Crystal & System & Method & Remark & Distance from the Er atom to its nearest neighbour, N (charge +2) [Å] & Displacement of the Er atom from the lattice site (charge +2) [Å] & Distance from the Er atom to its nearest neighbour, N (charge +1) [Å] & Displacement of the Er atom from the lattice site (charge +1) [Å] & Distance from the Er atom to its nearest neighbour, N (charge 0) [Å] & Displacement of the Er atom from the lattice site (charge 0) [Å] \\
\hline
beta-Si3N4 & Si-site Er & DD-RSH-CAM & this charge state isn't settled & 2.20 & 2.24 & 2.19 & 2.09 & 2.18 & 2.08 \\